Sr/Zr co-doped BaTiO<sub>3</sub> perovskite (2 Sr replacing Ba and 2 Zr replacing Ti per 8 f.u.), one quasi-random cell, stress-free
functional: LDA
remark: not checked against measurements
ΔE<sub>f</sub> w.r.t. 0.75 BaTiO<sub>3</sub> + 0.25 SrZrO<sub>3</sub> (both perovskite): 38.5 meV per formula unit